DFT results

When NaFeAs (P4/nmm) is calculated with DFT-r2SCAN, the average volume per atom is 18.9 A^3/atom.
When SrCaAuAs (F-43m, #216) is calculated with r²SCAN+rVV10, the constant-volume specific heat (Cv, 298 K) is 0.243 J g⁻¹ K⁻¹.
We ran r²SCAN+U and HSE06 on BaCo₂(PO₄)₂ (P-3, #147) and found that its static k value is 8.8.
We ran HSE06+SOC on ordered W₀.₂₅Mo₀.₇₅SeS (P3m1, #156) and found that its Seebeck coefficient S of the undoped material at 600 K is -202 μV/K and its Seebeck coefficient S of the undoped material at 900 K is -133 μV/K.
We ran DFT-r2SCAN on Sr₈PtSi₂O₁₄ (C2, #5) and found that its static k value is 15.9.
When MnVF4 (Cmmm) (at 300 K) is calculated with r²SCAN+U, the frequency at which the normalised accumulated lattice thermal conductivity for 100 nm crystallites reaches 50% is 102 cm^-1 and the frequency at which the normalised accumulated lattice thermal conductivity for 100 nm crystallites reaches 90% is 226 cm^-1.
When Cd₃Te₂Se (Cc, #9) is calculated with r²SCAN+rVV10 and r²SCAN, the elastic constant C11 is 69.1 GPa, the elastic constant C12 is 37.0 GPa, the elastic constant C13 is 32.7 GPa, the elastic constant C22 is 68.8 GPa, the elastic constant C23 is 33.0 GPa and the elastic constant C33 is 73.0 GPa.
When electrons in AgMg2InSe4 (I-42m) is calculated with HSE06+SOC, the thermoelectric power at 600 K and a carrier density of 1e+18 cm⁻³ is -362 μV/K, the thermoelectric power at 600 K and a carrier density of 1e+19 cm⁻³ is -178 μV/K and the thermoelectric power at 600 K and a carrier density of 1e+20 cm⁻³ is -55 μV/K.
When TlClO₄ (Pnma, #62) is calculated with DFT-r2SCAN (remark: without LO-TO splitting), the top zone-centre optical mode is 1169 cm^-1.
When Ba₆SrZr(BO₃)₆ (R-3, #148) (T = 300 K) is calculated with DFT-r2SCAN, the phonon frequency below which 50% of the heat is carried is 40 cm^-1 and the phonon frequency below which 90% of the heat is carried is 115 cm^-1.
When In₂Se₂S (I4₁md, #109) is calculated with r²SCAN+rVV10, the vibrational free energy F_vib at T = 50 K is 26 meV per atom, the vibrational free energy F_vib at T = 100 K is 19 meV per atom, the vibrational free energy F_vib at T = 200 K is -7 meV per atom, the vibrational free energy F_vib at T = 298 K is -43 meV per atom, the vibrational free energy F_vib at T = 600 K is -199 meV per atom and the vibrational free energy F_vib at T = 1000 K is -465 meV per atom.
We ran DFT-r2SCAN on Fe₃Co₃Si₂ (R3m, #160) and found that its temperature derivative of thermal pressure in the a direction at 300 K is 5.9 MPa/K, its ∂Pb/∂T at constant strain at 300 K is 5.9 MPa/K and its temperature derivative of thermal pressure in the c direction at 300 K is 5.8 MPa/K.
When FeSbO₄ (Cmmm, #65) is calculated with r²SCAN+U, the shortest Sb–O bond length is 1.96 Å and the shortest Fe–O bond length is 2.00 Å.
When Mn₂InCr₃Se₈ (R-3m, #166) (T = 600 K) is calculated with DFT-r2SCAN, the frequency at which the normalised accumulated lattice thermal conductivity for 100 nm crystallites reaches 50% is 49 cm^-1 and the frequency at which the normalised accumulated lattice thermal conductivity for 100 nm crystallites reaches 90% is 126 cm^-1.
We ran DFT-r2SCAN on Pd₁₃Te₃ (Fd-3m, #227) and found that its pressure coefficient dω/dp of the highest optical phonon is 2.1 cm-1/GPa, its mode Grüneisen parameter γ(ω_max) is 1.51, its minimum mode Grüneisen parameter γ_min (ω ≥ 50 cm-1) is 1.51 and its B0 is 148 GPa.
When Pb3TiO5 (P21) is calculated with DFT-r2SCAN, the average energy of the polar longitudinal-optic modes is 44 meV.